Computed values

Compound  Symmetry  Theory  Energy relative to the MoSi2 type structure [meV/atom]
cubic tungsten disilicide  Fm-3m  PET-OMAD-S (machine-learned potential)  821.0